| Formula | Symmetry | Case | Method | Remark | Result |
|---|---|---|---|---|---|
| Si atom dissolved interstitially in amorphous ZrB2 | - | atom relaxed after insertion at the largest voids, unweighted mean over sites | r²SCAN | a learned potential made the glass | Bader charge of Si at rest 0.29 e; Bader volume of Si at its equilibrium site 13.0 Å3; atomic magnetic moment of Si at a local energy minimum 0 μ_B; dNN of Si at its relaxed site 2.07 Å |
| amorphous Ga-Zn oxide (Ga:Zn = 2:1) | - | Ga atom (neighbours O at 1.82, 1.84 and 1.91 Å; H at 1.60 Å; nearest metal Ga at 2.68 Å; 1.6 Å from the defect) at an O vacancy with two H 3.4 and 5.8 Å away (charge +2; as one H on metal and a hydroxyl; the missing O was bonded to 2 Ga and 1 Zn; the metals nearest to the vacant site are Ga at 1.7 Å, Ga at 2.0 Å, Zn at 2.2 Å, Ga at 3.3 Å and Zn at 3.4 Å) | HSE06 ΔSCF on r2SCAN geometries | not checked against measurements; a learned potential made the glass; includes a lasting rearrangement of the glass; without the cell's charged background, about 0.2 eV higher per unit of positive charge | Ga 2p core-level shift (CLS) from the mean Ga binding energy in the pristine film 0.05 eV |
| bare GaAs(110) slab | - | etch step *GaF + F2(g) → *GaF-F + F (on 1 As), where F is shared with Ga (F2 splitting its F-F bond; once the site has reacted with 1 F2), cell area 1.35 nm² | r2SCAN+rVV10 | not checked against measurements | adsorption energy ΔE_ads of the unreacted species (more negative = more strongly bound) -0.16 eV; reaction energy ΔEr (product relative to isolated reactants) -5.45 eV |
| one additional S atom incorporated in an amorphous Ti37Al27C36 matrix | - | in one cell, at the highest saddle of the easiest endless path, with nearby atoms Al 2.23, Al 2.33, Al 2.36, Ti 2.39, Ti 2.66 Å away, without zero-point energy | PBEsol on rescaled r2SCAN geometries | not checked against measurements; the glass itself settled at a site, which makes this unsure; a most stable site has a host atom moved to another place, and a lower one may have been missed; for H in metallic glasses such barriers are mostly above the measured ones; a learned potential made the glass | activation barrier for diffusion 1.95 eV |
| m-zirconia | - | Ba_Zr center, spin magnetic moments of 1 and 0 μB in charge states -1 and -2, respectively | HSE06 | one charge is never the lowest (negative U); such values missed their lab check | emission FWHM at 0 K for electron capture in charge state -1 0.59 eV |
| amorphous In-Ga-Zn-O (In:Ga:Zn = 4:1:1) | - | In atom (bonded to 6 O at 2.09 to 2.30 Å), defect-free quenched configuration #5 | HSE06 on r2SCAN geometries | such values missed their lab check, which had only other elements; a learned potential made the glass; the sign means little, as η is near 1 | ¹¹⁵In quadrupolar coupling constant C_Q 172 MHz |
| H-MoTe2 monolayer on a polar monolayer of CuBiP2S6 | - | √3×√3 on 1×1 cells, rotated by 30°, the polar layer strained to fit, the polar layer's dipole away from H-MoTe2, which lies on its side without the Cu | HSE06 on r2SCAN+rVV10 geometries | not checked against measurements | valence band offset (H-MoTe2's edge minus the polar layer's) 1.434 eV; valence band edge of H-MoTe2 relative to the vacuum below the polar layer -4.927 eV; conduction band offset (H-MoTe2's edge minus the polar layer's) 0.120 eV; conduction band edge of H-MoTe2 relative to the vacuum below the polar layer -3.393 eV |
| zinc orthostannate | P4_122, tetragonal | Na_Zn center, site 4a, first coordination shell 6 × O, average site–O distance 2.12 Å | HSE06 | a lower state may be missing; the carriers may be the host's own; a charge may not be stable; a further charge may be stable; not checked against measurements | max. stable charge state q 1 e |
| Si diffusion along the Ir(111)/N-terminated TiN(111) coincidence interface | - | 16:13 surface unit cells, twist angle 13.9°, in-plane strain in TiN of 0.8% and 0.8% | r²SCAN | this method missed its lab check; an idealized interface | energy of substitutional Si relative to the lowest-energy Si configuration there 0.00 eV; E(Si_Ir + V_Ir pair) − E(most stable Si state there) 0.65 eV; energy penalty for Si as an interstitial or interstitialcy relative to its most stable state there 0.23 eV |
| Mo(110)/wz-Al0.67Sc0.33N(0001)/Mo(110) heterostructure under short-circuit conditions | - | 8 cation planes thick, ordered alloy with zigzag chains of the rarer cation, bcc Mo strained to fit the film, single domain, with 1/3 O added for each outermost cation at its top interface, polarized toward the top interface, planes counted from the interface that the polarization points away from | r2SCAN+rVV10 | not checked against measurements; an interface reacted | out-of-plane polar offset Δz(cation–anion) at cation plane 1 0.54 Å; out-of-plane polar offset Δz(cation–anion) at cation plane 2 0.51 Å; out-of-plane polar offset Δz(cation–anion) at cation plane 3 0.51 Å; out-of-plane polar offset Δz(cation–anion) at cation plane 4 0.52 Å; out-of-plane polar offset Δz(cation–anion) at cation plane 5 0.52 Å; out-of-plane polar offset Δz(cation–anion) at cation plane 6 0.51 Å |
| Si–Si bond-breaking reaction in H2O solution between the NH2O⁻ anion and a corner Si(OH)-Si unit of the H-saturated Si10 cage representing a silicon (111) facet | - | 3 additional explicit H₂O, etchant at 1 mol L⁻¹, associative reaction path | ωB97M-V/C-PCM//B3LYP-D4 | this method missed its lab check | ΔG of the reactant complex vs. separated reactants (25 °C) -32.0 kJ/mol; ΔG‡(TS1) vs. separated reactants (Si–O formation + H transfer, 25 °C) 10.7 kJ/mol; free-energy difference at 25 °C (first intermediate, an adduct, minus separated reactants) -15.9 kJ/mol; G(INT2) − G(separated reactants) at 25 °C (bond broken, new group on the center) -20.0 kJ/mol; ΔG(separated reactants → H-transfer TS3) at 25 °C 3.4 kJ/mol; G_rel of the product complex (25 °C, reference: infinitely separated reactants) -85.1 kJ/mol |
| S vacancy near the interface of amorphous HfO2 on monolayer WS2 | - | 1.5 Å into the monolayer WS2 from interface 2, total charge +1, reaction: H in the S vacancy → the vacancy + H on a nearby anion | HSE06+D3(BJ) + transition-state theory with a kT/h prefactor | one path at one site in one model; not checked against measurements | log10 of the forward rate constant (s⁻¹) from the ZPE-corrected barrier at 125 °C -11.1; log10 of the forward rate constant (s⁻¹) from the ZPE-corrected barrier at 400 °C -1.0 |